DFT results

A 2D sheet of PdTaNbS6 was studied in DFT-LDA (remark: doubtful: it includes the strain energy of another functional's geometry), where its E_mix (reference: PdNb2S6 and PdTa2S6 sheets of the same type) equals 0.527 meV/atom.